With PBEsol, we obtain for a neutral vacancy on the Ga sublattice (VGa) (site 1 of 6) in InGa₆As₇ (R3m) (42-atom supercell, elemental reference states) (remark: doubtful: it relaxed to a cell whose proportions differ from the given one's by over 8%) a ΔEf of 3.04 eV.
Calculations on neutral Mo on the Pt site (MoPt) in Mo₆PtNi (P4/mmm) (32-atom supercell, elemental reference states) with AM05 (remark: doubtful: it includes the strain energy of another functional's geometry) yield a ΔEf of 2.29 eV.
With r2SCAN, we obtain for neutral Ga on the Al site (GaAl) in GaAl₄Sb₅ (I4̄) (30-atom supercell, elemental reference states) (remark: doubtful: it includes the strain energy of another functional's geometry) a ΔEf of 0.06 eV.
With PBEsol, we obtain for a neutral Br vacancy (site 2 of 2) in K4HClBr2 (P2/m) (32-atom cell, from the pure elements) a ΔEf of 4.15 eV.
Calculations on a neutral O interstitial in CsCaSbCl6 (P312) (27-atom cell, from the pure elements) with r2SCAN yield a ΔEf of 0.62 eV.
Calculations on a neutral vacancy on the Zr sublattice (VZr) (next to 1 Y, 4 Zn and 8 Zr) in YZr₂Zn (P4mm) (32-atom supercell, elemental reference states) with SevenNet-l3i5 (machine-learned potential) yield a ΔEf of 1.70 eV.
With vdW-DF2, we obtain for neutral Se on the S site (SeS) (next to 6 Cd) in Cd₇SnS₂Se₆ (P1) (32-atom supercell, elemental reference states) (remark: doubtful: it includes the strain energy of another functional's geometry) a ΔEf of 0.58 eV.
Calculations on a neutral S vacancy (6-fold site) in Mn2Ga2S5 (P-3m1) (36-atom cell, from the pure elements) with HSE06 (remark: not the ground state; doubtful: it includes the strain energy of another functional's geometry) yield a ΔEf of 3.77 eV.
Calculations on a neutral vacancy on the Y sublattice (VY) in YBiO₂F₂ (P4̄m2) (24-atom supercell, elemental reference states) with PBEsol yield a ΔEf of 10.21 eV.
With r2SCAN, we obtain for a neutral vacancy on the Ta sublattice (VTa) in Ta₂Mn₃Ge (P6₃/mmc) (36-atom supercell, elemental reference states) a ΔEf of 4.14 eV.
With LDA, we obtain for the neutral H interstitial (Hᵢ) in Zr₅Ti₃N₄ (Pmm2) (36-atom supercell, elemental reference states) (remark: doubtful: it includes the strain energy of another functional's geometry) a ΔEf of -1.00 eV.
With MS1, we obtain for a neutral vacancy on the Pt sublattice (VPt) in Zr₂PtPdAl₂ (P6̄m2) (36-atom supercell, elemental reference states) (remark: doubtful: it includes the strain energy of another functional's geometry) a ΔEf of 3.42 eV.